DFT results

[PBEsol on HSE06 geometries] polar orthorhombic HfO2 (space group Pca21), Y atom occupying a Hf lattice site adjacent to an interstitial H atom, charge +1, spin 1/2, about C1 symmetry, nucleus: Hf with 7 O at 2.05 to 2.22 Å, 2.15 Å from the atom with the most spin (remark: the electron may be partly the host's own; the isotropic part lacks core polarization): isotropic hyperfine coupling constant of ¹⁷⁷Hf = -15.7 MHz, ¹⁷⁷Hf anisotropic hyperfine parameter b (A∥ = a + 2b) = 0.41 MHz